At the HSE06 on r2SCAN geometries level, ZnS in the cubic F-43m structure with 6.25% of the S atoms replaced by Cl (1.6×10²¹ cm⁻³) (periodic array of neutral dopants, at the undoped r2SCAN lattice, no spin-orbit coupling) (remark: this method missed its lab check; the sampled k-points may miss some valleys) shows a height of the Fermi level above the valence band top of 4.417 eV, a doping-induced increase in optical bandgap of 1.210 eV, an electron effective mass from the plasma frequency of 0.457 m₀ and a ħω_p of 2.19 eV.

According to TASK on r2SCAN geometries, monoclinic β-Ga2O3 (C2/m) with 1.67% of the Ga atoms replaced by Nb (6.3×10²⁰ cm⁻³) (periodic array of neutral dopants, site beside 6 O, at the undoped r2SCAN lattice, site symmetry m, no spin-orbit coupling) (remark: the same calculation in HSE06 missed its lab check; the band is ill-defined, so it's taken as rigid; dopant states pin the Fermi level, so the carrier count is an estimate) has a height of the Fermi level above the valence band top of 4.617 eV and a doping-induced increase in optical bandgap of 0.560 eV.

At the HSE06 on r2SCAN geometries level, In2O3 (Ia-3) at a substitutional Se doping level of 1.9×10²¹/cm³ (6.25% of In positions) (periodic array of neutral dopants, site beside 6 O, at the undoped r2SCAN lattice, site symmetry 1, no spin-orbit coupling) (remark: this method missed its lab check; another form is close in energy, and other methods may prefer it) shows a height of the Fermi level above the valence band top of 4.185 eV, a doping-induced increase in optical bandgap of 1.624 eV, an electron effective mass from the plasma frequency of 0.478 m₀ and a ħω_p of 2.35 eV.

According to DFT-r2SCAN, Ce_Ga-substituted α-Ga2O3 (R-3c) at an Ce fraction of 1.56% on the Ga site, 6.5×10²⁰ cm⁻³ (periodic array of neutral dopants, at the undoped r2SCAN lattice, no spin-orbit coupling) (remark: the same calculation in HSE06 missed its lab check; dopant states pin the Fermi level, so the carrier count is an estimate) has a height of the Fermi level above the valence band top of 3.982 eV.

According to TASK on r2SCAN geometries, AlAs (F-43m) with Sn on 3.12% of the Al sites (6.8×10²⁰ cm⁻³) (periodic array of neutral dopants, at the undoped r2SCAN lattice, no spin-orbit coupling) (remark: the same calculation in HSE06 missed its lab check; dopant states pin the Fermi level, so the carrier count is an estimate) has a height of the Fermi level above the valence band top of 2.523 eV.

According to LAK on r2SCAN geometries, crystalline BAs (F-43m) containing 6.25 Si_B impurities per hundred B sites (2.3×10²¹ cm⁻³) (periodic array of neutral dopants, at the undoped r2SCAN lattice, no spin-orbit coupling) (remark: the same calculation in HSE06 missed its lab check; the Fermi level is uncertain) has a height of the Fermi level above the valence band top of 2.029 eV.

According to TASK on r2SCAN geometries, In:CdSe in the wurtzite (P6₃mc) structure at [In] = 2.4×10²⁰ cm⁻³, i.e. 1.39% of the Cd sites (periodic array of neutral dopants, at the undoped r2SCAN+rVV10 lattice, no spin-orbit coupling) (remark: the same calculation in HSE06 missed its lab check) has a height of the Fermi level above the valence band top of 2.653 eV, a doping-induced increase in optical bandgap of 0.663 eV, an electron effective mass from the plasma frequency of 0.309 m₀ and a ħω_p of 1.04 eV.

According to TASK on r2SCAN geometries, P6_3mc InN with a substitutional Te_N concentration of 8.9×10²⁰ cm⁻³ (2.78% of N sites) (periodic array of neutral dopants, at the undoped r2SCAN lattice, no spin-orbit coupling) (remark: the same calculation in HSE06 missed its lab check) has a height of the Fermi level above the valence band top of 2.060 eV, a doping-induced increase in optical bandgap of 1.638 eV, an electron effective mass from the plasma frequency of 0.392 m₀ and a ħω_p of 1.77 eV.

At the LAK on r2SCAN geometries level, Ti_Zn-doped Zn2SnO4 (P4122) at 6.25% site fraction, 1.5×10²¹ Ti/cm³ (periodic array of neutral dopants, site beside 6 O, at the undoped r2SCAN lattice, site symmetry 2, no spin-orbit coupling) (remark: the same calculation in HSE06 missed its lab check; the Fermi level is uncertain) shows a height of the Fermi level above the valence band top of 3.682 eV and a doping-induced increase in optical bandgap of 1.414 eV.

At the LAK on r2SCAN geometries level, selenium-doped AlAs (F-43m) with a dopant concentration of 3.4×10²⁰ atoms/cm³ (1.56% of the arsenic replaced) (periodic array of neutral dopants, at the undoped r2SCAN lattice, no spin-orbit coupling) (remark: the same calculation in HSE06 missed its lab check) shows a height of the Fermi level above the valence band top of 2.357 eV, an electron effective mass from the plasma frequency of 0.404 m₀ and a ħω_p of 1.08 eV.

According to DFT-r2SCAN, wurtzite CdS (P6₃mc) containing 1.2×10²¹ cm⁻³ of Cl on the S site (6.25% substitution) (periodic array of neutral dopants, at the undoped r2SCAN+rVV10 lattice, no spin-orbit coupling) (remark: the same calculation in HSE06 missed its lab check) has a height of the Fermi level above the valence band top of 2.858 eV, a doping-induced increase in optical bandgap of 1.428 eV, an electron effective mass from the plasma frequency of 0.515 m₀ and a ħω_p of 1.83 eV.

At the HSE06 on r2SCAN geometries level, MgZnO2 (Pmc2₁) with 6.25% Al substitution for Mg (1.3×10²¹ cm⁻³) (ordered alloy, periodic array of neutral dopants, at the undoped r2SCAN lattice, no spin-orbit coupling) (remark: this method missed its lab check) shows a height of the Fermi level above the valence band top of 4.790 eV, a doping-induced increase in optical bandgap of 0.960 eV, an electron effective mass from the plasma frequency of 0.476 m₀ and a ħω_p of 1.96 eV.